Computed values

Q: What does hybrid DFT (HSE06) give for a (110) film of Ta2WCu (about 9 Å thick, with Rh for the outermost Cu)?
A: The density of states within about 0.2 eV of the Fermi energy is 0.651 states/eV per atom.

Q: What does DFT (r2SCAN) give for the (100) face of AlInMg (P4/nmm, tetragonal) (thickness t = 7.7 Å) (remark: doubtful)?
A: The density of states within about 0.2 eV of the Fermi energy is 0.488 states/eV per atom.

Task: estimate the HISS result for the (110) face of MgScZr<sub>2</sub> (Pmm2, orthorhombic) (thickness t = 7.7 Å).
Answer: density of states within about 0.2 eV of the Fermi energy 1.066 states/eV per atom

Q: What does r²SCAN+rVV10 give for the (11-20) face of In<sub>3</sub>Ni<sub>2</sub> (P-3m1, trigonal) (thickness t = 4.4 Å) (remark: doubtful)?
A: The density of states within about 0.2 eV of the Fermi energy is 0.578 states/eV per atom.

Q: What does DFT (r2SCAN) give for Y4IrAg3 (P4/mmm)?
A: The density of states within about 0.2 eV of the Fermi energy is 0.706 states/eV per atom.

Task: estimate the DFT (PBEsol) result for the (010) face of Mo<sub>2</sub>Nb<sub>3</sub>W (Cm, monoclinic) (thickness t = 4.8 Å).
Answer: density of states within about 0.2 eV of the Fermi energy 1.041 states/eV per atom

Task: estimate the DFT (PBEsol) result for the (110) face of IrPtSc<sub>2</sub> (P4/mmm, tetragonal) (thickness t = 9.1 Å) (remark: doubtful).
Answer: density of states within about 0.2 eV of the Fermi energy 0.613 states/eV per atom

Task: estimate the DFT (PBEsol) result for the (10-10) face of Ge<sub>2</sub>Ir<sub>2</sub>LaMg (P-3m1, trigonal) (thickness t = 3.7 Å).
Answer: density of states within about 0.2 eV of the Fermi energy 0.524 states/eV per atom